Calculated properties

Calculations on a Ge_As center in CdBeSi2As4 (No. 82) with derived from HSE06, and from the study of a defect (r2SCAN, against HSE06's band edges) yield a formation energy of ionised Ge at the valence-band top of 1.61 eV.